According to DFT-HSE06, 1:2 ordered perovskite barium cobalt tantalate has a max abs(m) in Co atomic spheres of 2.67 Bohr magnetons.

At the DFT-HSE06 level, SrIn2CrF8 (P-1) shows a max abs(m) in Cr atomic spheres of 3.05 Bohr magnetons.

According to DFT-HSE06, NaOsAsO6 (C2) has a max abs(m) in Os atomic spheres of 0.80 Bohr magnetons and a max abs(m) in O atomic spheres of 0.11 Bohr magnetons.

At the DFT-HSE06 level, Co2NiSi2 (Pmma) shows a max abs(m) in Co atomic spheres of 1.17 Bohr magnetons and a max abs(m) in Ni atomic spheres of 0.28 Bohr magnetons.

According to DFT-HSE06, CsCuFe2Br8 (C2/m) has a max abs(m) in Fe atomic spheres of 3.91 Bohr magnetons and a max abs(m) in Br atomic spheres of 0.12 Bohr magnetons.

At the DFT-HSE06 level, Zn2Cr2O7 (Cm) shows a max abs(m) in Cr atomic spheres of 1.57 Bohr magnetons.

At the DFT-HSE06 level, Li8Mn2Pa2O11 (P1) shows a max abs(m) in Mn atomic spheres of 4.18 Bohr magnetons.

According to DFT-HSE06, C12H12CuN2O7S (P-1) has a max abs(m) in Cu atomic spheres of 0.76 Bohr magnetons.